| Crystal | System | Method | Remark | Result |
|---|---|---|---|---|
| amorphous Al<sub>2</sub>O<sub>3</sub> with 7.2 OH/nm² | reaction O-H* + MoO2Cl2 → O-MoO2Cl* + HCl at a full inhibitor layer of ethanol (bound by EtOH + OH* → C2H5O* + H2O; 5.4 per nm²), surface cell area 1.11 nm², p = 10 Pa | transition-state theory on r2SCAN+rVV10 | not checked against measurements; one patch of a glass that a learned potential made; the slab has a lower form; with estimated vibrations | log10 of the net rate per site in s⁻¹, ignoring competing reactions (250 °C) 2.8; log10 of the net rate per site in s⁻¹, ignoring competing reactions (400 °C) 1.9; log10 of the net rate per site in s⁻¹, ignoring competing reactions (550 °C) 1.4 |
| amorphous Si3N4 with 4.3 NH2 and 4.3 NH per nm² | reaction N-H* + Ru(cymene)(chd) → N-Ru(chd)(cymene·H)* (Ru(cymene)(chd) = (1,3-cyclohexadiene)(p-cymene)ruthenium), 1.16 nm² cell, gas at 10 Pa | transition-state theory on optB88-vdW//r2SCAN+rVV10 | r2SCAN+rVV10 missed its lab check on sticking probabilities; a lower path may exist; crowded by its periodic images; its edge-sharing tetrahedra may be unusually reactive; one patch of a glass that a learned potential made; the product can fall back, so it assumes a further step that takes 1 s; the saddle may be that of another motion; the slab has a lower form; with estimated vibrations | log10 of the net rate per site in s⁻¹, ignoring competing reactions (150 °C) -16.5; log10 of the net rate per site in s⁻¹, ignoring competing reactions (250 °C) -16.2; log10 of the net rate per site in s⁻¹, ignoring competing reactions (350 °C) -16.0; log10 of the net rate per site in s⁻¹, ignoring competing reactions (450 °C) -15.8 |
| bare (100) face of TiN | reaction phenol → C6H5O* + H* (by C-H scission, with the H going to the surface's N), surface cell area 1.16 nm², p = 10 Pa | transition-state theory on optB88-vdW//r2SCAN+rVV10 | r2SCAN+rVV10 missed its lab check on sticking probabilities; the product can fall back, so it assumes a further step that takes 1 s; with estimated vibrations | log10 of the net rate per site in s⁻¹, ignoring competing reactions (150 °C) -15.2; log10 of the net rate per site in s⁻¹, ignoring competing reactions (250 °C) -14.9; log10 of the net rate per site in s⁻¹, ignoring competing reactions (350 °C) -14.7; log10 of the net rate per site in s⁻¹, ignoring competing reactions (450 °C) -14.5 |
| bare W(110) | reaction HfCl4 → HfCl3* + Cl* at a full inhibitor layer of thiophene (bound by thiophene → C4H4S*; 2.7 per nm²), 1.48 nm² cell, gas at 10 Pa | transition-state theory on optB88-vdW//r2SCAN+rVV10 | not checked against measurements; from a constrained structure, not a true saddle; the product can fall back, so it assumes a further step that takes 1 s; with estimated vibrations | log10 of the net rate per site in s⁻¹, ignoring competing reactions (150 °C) -9.1; log10 of the net rate per site in s⁻¹, ignoring competing reactions (250 °C) -10.0; log10 of the net rate per site in s⁻¹, ignoring competing reactions (350 °C) -10.6 |
| amorphous HfO<sub>2</sub> with 6.7 OH/nm² | reaction aniline → aniline* (which only swaps a proton with the surface), surface cell area 1.19 nm², p = 10 Pa | transition-state theory on r2SCAN+rVV10 | this method missed its lab check on sticking probabilities; one patch of a glass that a learned potential made; other bonds change too; the product can fall back, so it assumes a further step that takes 1 s; the saddle may be that of another motion; the step only swaps a proton, and leaves the molecule whole; with estimated vibrations | log10 of the net rate per site in s⁻¹, ignoring competing reactions (150 °C) -0.1; log10 of the net rate per site in s⁻¹, ignoring competing reactions (250 °C) -1.1; log10 of the net rate per site in s⁻¹, ignoring competing reactions (350 °C) -3.2; log10 of the net rate per site in s⁻¹, ignoring competing reactions (450 °C) -4.7 |
| amorphous SiO2 with 4.1 OH per nm² | reaction [C4H10O3P]* + Mo(cht)(CO)3 → [C4H10O3P]Mo(cht)(CO)2* + CO (Mo(cht)(CO)3 = tricarbonyl(cycloheptatriene)molybdenum) at a full inhibitor layer of butylphosphonic acid (bound by BuPO3H2 + OH* → PC4H10O3* + H2O; 3.4 per nm²), less one molecule per cell,, 1.45 nm² cell, gas at 10 Pa | transition-state theory on rev-vdW-DF2//r2SCAN+rVV10 | not checked against measurements; an unconfirmed saddle; one patch of a glass that a learned potential made; the separated products may be too high; the slab has a lower form; with estimated vibrations | log10 of the net rate per site in s⁻¹, ignoring competing reactions (150 °C) -9.8; log10 of the net rate per site in s⁻¹, ignoring competing reactions (250 °C) -8.1; log10 of the net rate per site in s⁻¹, ignoring competing reactions (350 °C) -6.9 |
| hydroxylated monoclinic ZrO2(-111), with 4.5 bridging OH per nm² | reaction O-H* + MoOF4 → O-MoOF3* + HF, 1.33 nm² cell, gas at 10 Pa | transition-state theory on optB88-vdW//r2SCAN+rVV10 | r2SCAN+rVV10 missed its lab check on sticking probabilities; a lower path may exist; includes a rearrangement of the surface; other bonds change too | log10 of the net rate per site in s⁻¹, ignoring competing reactions (150 °C) 4.0; log10 of the net rate per site in s⁻¹, ignoring competing reactions (250 °C) 4.2; log10 of the net rate per site in s⁻¹, ignoring competing reactions (350 °C) 4.2; log10 of the net rate per site in s⁻¹, ignoring competing reactions (450 °C) 4.2 |
| clean Ru(0001) surface | reaction HfCp(NMe2)3 → Hf(C5H5)(NMe2)2* + NMe2* (HfCp(NMe2)3 = (cyclopentadienyl)tris(dimethylamido)hafnium) at a full inhibitor layer of ethanol (bound by EtOH → C2H5O* + ½ H2; 5.7 per nm²), surface cell area 1.57 nm², p = 10 Pa | transition-state theory on optB88-vdW//r2SCAN+rVV10 | not checked against measurements; a product has no bond to the surface, and might desorb; an unconfirmed saddle; includes a rearrangement of the surface; the inhibitors move aside, over an unknown barrier; with estimated vibrations | log10 of the net rate per site in s⁻¹, ignoring competing reactions (150 °C) -17.7; log10 of the net rate per site in s⁻¹, ignoring competing reactions (250 °C) -15.7; log10 of the net rate per site in s⁻¹, ignoring competing reactions (350 °C) -14.2 |